Computed values

trigonal RhLiSe2 [P-3m1], at 8 GPa by LDA (VWN) => calculated smallest direct gap 0.528 eV
RaP2O6 [P-31m] by DFT-HSE06 => calculated smallest direct gap 6.411 eV, shear modulus (Hill average) 80.89 GPa, Young's modulus (Hill average) 206.2 GPa, elastic constant C11 357.3 GPa, elastic constant C12 104.8 GPa, elastic constant C13 57.63 GPa
monoclinic C12Cl8N4O2 [C2/m] by HISS => calculated smallest direct gap 2.311 eV
Na3TaF8 [C2/c] by HSE03 => calculated smallest direct gap 6.839 eV